Calculated properties

Formula & Symmetry & System & Theory & Remark & Surface energy per unit area [J m⁻²] \\
\hline
Ba$_{2}$MgTaO$_{6}$ & Fm$\bar{3}$m, no. 225 & (2 1 0) slab & r2SCAN+rVV10 & - & 1.2 \\
Cu6TaNbTe8 & F-43m & (111) surface & r2SCAN & may be polar & 0.6 \\
FeTe$_{2}$ (iron ditelluride) & Pa$\bar{3}$, no. 205 & (2 1 1) slab & r2SCAN & - & 0.4 \\
MgCl$_{2}$ (magnesium chloride) & Fd$\bar{3}$m, no. 227 & (1 0 0) slab & r2SCAN & - & 0.3 \\
LiFe$_{2}$Rh$_{2}$IrO$_{8}$ & P4$_{3}$2$_{1}$2, no. 96 & (0 0 1) slab & r2SCAN+U & - & 1.5 \\
Yb$_{2}$HfO$_{4}$ & Pbam, no. 55 & (1 0 0) slab & r2SCAN & - & 1.2 \\
CaNd3Te4 & Pm-3m & (310) surface & r2SCAN & perhaps lowered by a distortion & 0.6 \\
Zn(OH)2·H2O & R3 & (0001) surface & r2SCAN & perhaps lowered by a distortion & 0.4 \\